Task: estimate the DFT (PBEsol) result for C3 Ge4 Pb1 Si6 (space group R3m).
Answer: volume 17 Å^3/atom

Q: What does r2SCAN+rVV10 give for Pt3 S1 Se2 Te3 (space group P3m1)?
A: The volume is 23 Å^3/atom.

Q: What does DFT (PBEsol) give for Ca2 O4 V1 (space group I-42d) (spins ferromagnetic)?
A: The volume is 15 Å^3/atom.

Task: estimate the PET-OMAD-S (machine-learned potential) result for Al1 B1 Ga1 P3 (space group Cm).
Answer: volume 17 Å^3/atom